DFT results

With DFT-r2SCAN, we obtain for a neutral tantalum monovacancy (VTa) in a sheet of PtTa2Se6 (supercell size: 27 atoms) a height between the outermost atoms of 3.870 Å, a mean outward shift of the defect site's first shell of neighbours of 0.129 Å and a largest shift of a host atom of 0.827 Å.

With DFT-r2SCAN, we obtain for a neutral Zr vacancy in a sheet of HfZrS4 (24-atom cell) a height between the outermost atoms of 3.781 Å, a mean outward shift of the defect site's first shell of neighbours of -0.295 Å and a largest shift of a host atom of 0.763 Å.

With DFT-r2SCAN, we obtain for a neutral indium monovacancy (VIn) (site 3 of 5) in a sheet of In5GaTeSe5 (supercell size: 36 atoms) a height between the outermost atoms of 5.607 Å, a mean outward shift of the defect site's first shell of neighbours of -0.725 Å and a largest shift of a host atom of 1.381 Å.

Calculations on neutral chromium on the lithium site (CrLi) in a sheet of LiCrBr4 (supercell size: 36 atoms) with DFT-r2SCAN yield a height between the outermost atoms of 3.215 Å, a mean outward shift of the defect site's first shell of neighbours of -0.026 Å and a largest shift of a host atom of 0.167 Å.

Calculations on neutral selenium on the titanium site (SeTi) in a sheet of Zr2TiSe6 (supercell size: 36 atoms) with DFT-r2SCAN yield a height between the outermost atoms of 3.104 Å, a mean outward shift of the defect site's first shell of neighbours of 0.045 Å and a largest shift of a host atom of 0.054 Å.

Calculations on Ga substituting for Si in a sheet of SiS2 (4.17% Ga) with DFT-r2SCAN yield a height between the outermost atoms of 2.720 Å, a mean distance from the doped site to its 6 nearest neighbours of 2.420 Å and a change in area per atom of 0.144 %.

Calculations on a neutral sulfur monovacancy (VS) (3-fold site) in a sheet of Sb2S3 (antimony trisulfide) (supercell size: 30 atoms) with DFT-PBEsol yield a height between the outermost atoms of 4.970 Å, a mean outward shift of the defect site's first shell of neighbours of -0.163 Å and a largest shift of a host atom of 0.511 Å.

Calculations on neutral tin on the zirconium site (SnZr) in a sheet of ZrSnS4 (supercell size: 36 atoms) with DFT-HSE06 yield a height between the outermost atoms of 3.063 Å, a mean outward shift of the defect site's first shell of neighbours of 0.000 Å and a largest shift of a host atom of 0.088 Å.